Calculated properties

With B2GP-PLYP-D3(BJ)//ωB97X-D3(BJ), we obtain for the H⁻ + AlH(NH3)⁺ ion-pair channel of gas-phase AlH2(NH3) under electron impact (remark: not checked against measurements) a thermochemical threshold at 0 K of 8.41 eV.